{"compound": "Zr-Ti-Pd compound ZrTi5Pd6", "space_group": "Cmmm, #65", "method": "DFT-r2SCAN", "formation energy [eV per atom]": -0.54}
{"compound": "CuAsP", "space_group": "P21/c, #14", "method": "DFT-r2SCAN", "Bader partial charge averaged over Cu sites [e]": 0.25, "Bader partial charge averaged over As sites [e]": -0.10, "Bader partial charge averaged over P sites [e]": -0.15}
{"compound": "MgSO3", "space_group": "R-3, #148", "method": "DFT-r2SCAN", "11 component of the elastic stiffness tensor in Voigt notation [GPa]": 130, "12 component of the elastic stiffness tensor in Voigt notation [GPa]": 53.9, "13 component of the elastic stiffness tensor in Voigt notation [GPa]": 51.2, "33 component of the elastic stiffness tensor in Voigt notation [GPa]": 135, "44 component of the elastic stiffness tensor in Voigt notation [GPa]": 48.0, "14 component of the elastic stiffness tensor in Voigt notation [GPa]": -16.8}
{"compound": "scandium arsenide Sc2As", "space_group": "P4/nmm, #129", "method": "DFT-r2SCAN", "shear elastic modulus [GPa]": 62.3, "elastic modulus [GPa]": 152, "ν": 0.22, "theoretical density [g/cm3]": 4.59, "bulk modulus −V(∂P/∂V) [GPa]": 88.8, "universal anisotropy": 0.12}
{"compound": "C10H10Br2CdN2S2", "space_group": "Fdd2, #43", "method": "r²SCAN+rVV10", "size of the Br NMR quadrupolar coupling C_Q [MHz]": 152, "highest Br NQR frequency [MHz]": 77.5}
{"compound": "YSc2RhPd2Sn3", "space_group": "Amm2, #38", "method": "DFT-r2SCAN", "ε_2 at 3 eV excluding the intraband (Drude) term": 18, "ε_2 at 5 eV excluding the intraband (Drude) term": 8.1}
{"compound": "Ca2MgAu2", "space_group": "P4/mbm", "method": "DFT-r2SCAN", "avg. Bader vol. (Ca) [Å^3]": 14.4, "avg. Bader vol. (Mg) [Å^3]": 15.8, "avg. Bader vol. (Au) [Å^3]": 38.9}
{"compound": "yttrium bismuth selenide Y3BiSe6", "space_group": "P21/m, #11", "method": "DFT-HSE06", "calculated bandgap [eV]": 2.15}
{"compound": "Y-Sc-Ni-Bi compound YScNi2Bi2", "space_group": "Pm, #6", "method": "DFT-r2SCAN", "calculated lowest direct bandgap [eV]": 0.27, "calculated E_g^SOC [eV]": 0.20}
{"compound": "gadolinium tungsten oxide Gd2W2O7", "space_group": "I41/a, #88", "method": "r²SCAN+U", "Gd 5d orbital occupancy per atom": 1.1, "normalized first moment of the occupied Gd 5d projected density of states about the VBM [eV]": -5.18, "Gd 4f orbital occupancy per atom": 7.1, "normalized first moment of the occupied Gd 4f projected density of states about the VBM [eV]": -4.78, "W 5d orbital occupancy per atom": 3.5, "normalized first moment of the occupied W 5d projected density of states about the VBM [eV]": -4.18}
{"compound": "potassium sodium lead bromide KNaPb2Br6", "space_group": "R3, #146", "method": "r²SCAN+rVV10", "size of the Na NMR quadrupolar coupling C_Q [MHz]": 0.279, "highest Na NQR frequency [MHz]": 0.139}
{"compound": "Ca-Au-Zn-Sn compound Ca2AuZnSn2", "space_group": "P-6m2, #187", "method": "DFT-r2SCAN", "absorption cross section per unit volume of a small sphere in water from 400 to 700 nm [μm²/μm³]": 23, "absorption cross section per unit volume of a small sphere in water from 700 to 1350 nm [μm²/μm³]": 5.0}